First-principles data

Crystal  System  Functional  Remark  Result
rutile TiO2 with 1 Ti replaced by Al and 1 interstitial hydrogen in a supercell of 8 formula units  lowest arrangement found, (001) film at 0% biaxial strain, space group P1, the ideal rutile cell's axes a ≤ b, single domain at 0 K and fixed strain  r2SCAN+rVV10 with PBEsol's Born charges and ε∞  this method missed its lab check; undoped rutile TiO2 comes out much too soft  effective dielectric constant perpendicular to the film plane over a ±1 MV/cm field range 118; out-of-plane induced polarization at 1 MV/cm (stiffer sense) 10.21 μC/cm²; capacitive energy density at 1 MV/cm (E ⊥ film plane, stiffer bias direction) 4.89 J/cm³
bare TiN(100)  F atom (in C5H2F5O2; bonded to C, and to Ti of the surface) of reacted hexafluoroacetylacetone (enol) (split into C5H2F5O2 (on Ti) and F (on Ti)), coverage 0.86 per nm²  r2SCAN ΔSCF on r2SCAN+rVV10 geometries  not checked against measurements; other products may be lower  core-level F 1s binding-energy shift (relative to F bonded to C in gaseous Hhfac, 1.35 Å from its heavy neighbour, after adding the adsorbate-free surface's work function) -3.65 eV; initial-state part of the F 1s shift (relative to F bonded to C in gaseous Hhfac, 1.35 Å from its heavy neighbour, after adding the adsorbate-free surface's work function) -1.01 eV; final-state (screening) part of the F 1s shift (relative to F bonded to C in gaseous Hhfac, 1.35 Å from its heavy neighbour, after adding the adsorbate-free surface's work function) -2.64 eV
β-Si3N4  substitutional S impurity at the N site (SN), on the N site with 3 Si neighbours at a mean 1.73 Å, net spin 0 μB at charge +1 and 1 μB at charge 0  HSE  one charge is never the lowest (negative U); such energies were too low in their lab check  vertical photoionisation energy for electron release from charge state 0 4.31 eV; vertical emission energy for radiative hole capture at charge state 0 1.46 eV
clean Ru(0001)  intact adsorbed SiH3(NiPr2), coverage 0.99 per nm²  r2SCAN on r2SCAN+rVV10 geometries  at best metastable, as a reacted form is lower  WF after adsorption 4.21 eV
gas-phase dissociative ionization e⁻ + BCl3(PMe3) → BCl3 + PMe3⁺ + 2 e⁻  -  ωB97M-V//ωB97X-D3(BJ)  not checked against measurements  0 K thermochemical threshold energy 9.04 eV
amorphous InGaZnO_x (In/Ga/Zn molar ratio 2/1/2)  O atom (bonded to 1 In and 2 Zn; 3.55 Å from the defect) at an O vacancy (charge +2; the missing O was bonded to 2 In and 2 Zn; nearest metals In at 2.4 Å, Zn at 2.7 Å, In at 2.8 Å, Zn at 3.2 Å and In at 3.6 Å)  HSE06 on r2SCAN geometries  such values missed their lab check; a learned potential made the glass; includes a lasting rearrangement of the glass  ¹⁷O C_Q 4.52 MHz
the gas-phase ion-pair formation e⁻ + SnH2Et → SnH2⁻ + C2H5⁺ + e⁻  -  ωB97M-V//ωB97X-D3(BJ)  not checked against measurements  0 K thermochemical threshold energy 8.40 eV
(SiCl3)2O → SiCl3O + SiCl3 (gas phase)  parent molecule: hexachlorodisiloxane  B2GP-PLYP-D3(BJ)//ωB97X-D3(BJ)  not checked against measurements  bond dissociation energy at 0 K 5.97 eV
InAs:Be (F-43m, [Be] = 1.1×10²¹ cm⁻³, 6.25% of the In sublattice)  periodic array of neutral dopants, at the undoped r2SCAN+rVV10 lattice, no spin-orbit coupling  HSE06 on r2SCAN geometries  this method missed its lab check  shift of the absorption edge to higher energy 0.618 eV; hole conductivity effective mass 0.491 m0; unscreened free-carrier plasma energy 1.77 eV
clean C54-TiSi2(001)  S atom (bonded to H and C, and to Ti of the surface) of intact adsorbed MeSH, coverage 0.64 per nm²  PBEsol ΔSCF on r2SCAN+rVV10 geometries  its lab check passed, but had no case like this; the thin slab distorts; the surface is metastable, as it has a lower form  S 2p3/2 core-level binding energy (CLBE, Fermi-level reference, aligned to one measured peak) 163.99 eV
the reaction SiF2I* → SiF2* + I* on Ru/Si-terminated CsCl-type RuSi(110)  -  rev-vdW-DF2  not checked against measurements  reaction energy with each species adsorbed separately -0.12 eV
the gas-phase dissociation GaH3(NHMe2)⁺ (in loosely held pieces) → GaH2(NHMe2) + H⁺  -  ωB97M-V//ωB97X-D3(BJ)  not checked against measurements  E_diss at 0 K 8.89 eV
α-Al2O3  substitutional F impurity at the O site complexed with a substitutional N impurity at the O site (FO–NO), in its lowest form at each charge  HSE  the pair may not be bound; the supercell may bias an open shell's anisotropy; its two charges lie on unlike sites or axes; not checked against measurements  (+2/+1) charge transition level above the VBM at -1.5% hydrostatic volume change 0.904 eV; (+2/+1) charge transition level above the VBM at +1.5% hydrostatic volume change 1.011 eV; Fermi level above EV at which the stable charge state changes between +2 and +1, with -2% biaxial strain in the (001) plane 0.709 eV; Fermi level above EV at which the stable charge state changes between +2 and +1, with +2% biaxial strain in the (001) plane 0.997 eV; defect level E(+2/+1) − Ev in the most stable orientation, uniaxially stressed along [100] to -1% strain 0.904 eV; defect level E(+2/+1) − Ev in the most stable orientation, uniaxially stressed along [100] to +1% strain 0.925 eV
the gas-phase reaction Al(CH3)Br2 → AlBr + CH3Br  -  optB88-vdW//PBE0-D3(BJ)  not checked against measurements  ΔH_rxn at 298 K 259.0 kJ/mol
F-decorated O vacancy near the interface of amorphous Al2O3 on amorphous SiO2  1.2 Å into the amorphous Al2O3 from interface 1  HSE  one site in one model; not checked against measurements  binding energy of F relative to a free F atom (positive if bound), charge state +1 before and after binding 7.05 eV; binding energy Eb referenced to an isolated F atom, positive for a bound state, for the Fermi level at the conduction band minimum of amorphous Al2O3 5.02 eV
monoclinic ZrO2(-111), hydroxylated (4.5 bridging OH per nm²)  MoO2Cl2 adsorbed on a full inhibitor layer of bis(dimethylamino)dimethylsilane (bound by SiMe2(NMe2)2 + H* → SiC4H12N* + C2H7N; 2.3 per nm²), 1.33 nm² cell  rev-vdW-DF2//r2SCAN+rVV10  not checked against measurements; the reference layer relaxed to a lower form  molecular ΔE_ads (negative for binding) -0.29 eV
the aqueous cleavage of the In-P bond of InCl2(H2O)-PH2 (a cluster model of InP) by HCl  3 further explicit waters, etchant at 1 mol/L, its parts already together, a path on which the metal first binds the new group  ωB97M-V/C-PCM//B3LYP-D4  this method missed its lab check; the change with temperature is unreliable; the metal has fewer neighbors than in many solids, so may react far more easily than its film; the metal may hold too few waters; ωB97M-V's barriers on metals are below measured ones  log10(k_Eyring/s⁻¹) per bond at 80 °C with 1 mol/L pre-associated etchant 6.1
gas-phase dissociative electron attachment e⁻ + GaMe(O2CH) → Ga(O2CH)⁻ (rearranged) + CH3  -  CCSD(T)//ωB97X-D3(BJ)  not checked against measurements  0 K thermochemical threshold energy 0.93 eV
OH-terminated α-cristobalite SiO2(101) bearing 4.9 single Si–OH groups per square nanometer  Cl atom (in Cl2HMoOS; bonded to Mo; one of 2 alike) of the adsorbed product of the step O-MoOCl3* + H2S → O-MoOCl2(SH)* + HCl (earlier: MoOCl4 binds at O-H and loses Cl as HCl), coverage 0.61 per nm²  r2SCAN ΔSCF on r2SCAN+rVV10 geometries  its lab check passed, but had no case like this; the product may have lower forms  Cl 2p3/2 core-level binding energy (CLBE, from the surface's pre-adsorption vacuum level, aligned to one measured peak) 205.09 eV
gas-phase dissociative electron attachment e⁻ + AlMe2(iBu) → AlMe(iBu) + CH3⁻  -  B2GP-PLYP-D3(BJ)//ωB97X-D3(BJ)  not checked against measurements  0 K thermochemical threshold energy 3.50 eV
gas-phase dissociation ZnCl(OtBu) → Zn(OtBu) + Cl  -  r2SCAN-D4//ωB97X-D3(BJ)  not checked against measurements  bond dissociation energy at 0 K 4.45 eV
dangling bond on an N atom bonded to two Ga and one Al, near Si3N4/polar-Al0.25Ga0.75N interfaces  0.8 Å into the Al0.25Ga0.75N from interface 2, the N face, (000-1), of Al0.25Ga0.75N against Si3N4, total charge +1, reaction: N-H + H on an anion → bare N + H2  HISS + transition-state theory with a kT/h prefactor  one path at one site in one model; an end point may not be fully relaxed; more than one step, with one saddle converged; the path dips below its start; a lower spin state wasn't relaxed; not checked against measurements  log10 of the zero-point-energy-corrected forward reaction frequency in Hz (s⁻¹) at 125 °C -60.8; log10 of the zero-point-energy-corrected forward reaction frequency in Hz (s⁻¹) at 400 °C -30.4
amorphous InGaZnO_x (In/Ga/Zn molar ratio 2/1/3)  In atom (bonded to 6 O at 2.11 to 2.46 Å), defect-free, quenched sample 1  r²SCAN  such values missed their lab check, which had only other elements; a learned potential made the glass  quadrupole coupling constant C_Q of ¹¹⁵In -134 MHz; ηQ 0.30
amorphous InGaZnO4 cooled from the melt at 270 K/ps  O atom (bonded to 1 In, 1 Ga and 1 Zn; 3.52 Å from the defect) at an O vacancy (charge 0; the missing O was bonded to 2 In and 1 Zn; nearest metals Zn at 1.7 Å, In at 1.8 Å, In at 2.3 Å, Ga at 3.2 Å and Ga at 3.2 Å)  r²SCAN  not checked against measurements; a learned potential made the glass; with the core hole its sign may differ  initial-state ΔBE(O 1s) vs. the O mean in the defect-free film -0.39 eV; defect-induced initial-state shift in the O 1s binding energy of the same atom -0.02 eV